With HSE06 ΔSCF on r²SCAN+rVV10 geometries, we obtain for a C atom (in a molecule with no bond to the surface; bonded to 3 C and Hf; one of 2 alike) of intact adsorbed Hf(MeCp)2Me(OMe) on a-SiO$_{2}$ with CH$_{3}$ bonded to surface Si at 4.1 groups/nm² (adsorbed at an areal density of 0.69/nm²) (remark: its lab check passed, but had no case like this; one small patch, and a learned potential made the glass) a C 1s core ionization energy (relative to the vacuum level of the surface with no adsorbate, calibrated using one experimental peak) of 289.21 eV.
With r²SCAN ΔSCF on r²SCAN+rVV10 geometries, we obtain for a C atom (bonded to 2 H and 2 C) of intact adsorbed EtCOOH on clean Ru(0001) surface (adsorbed at an areal density of 0.99/nm²) (remark: its lab check passed, but had no case like this; the hole is probably overscreened in this small cell; a charge-transfer final state, so the main line may lie higher) a C 1s binding energy (referenced to the Fermi level, calibrated to one measured line) of 285.90 eV.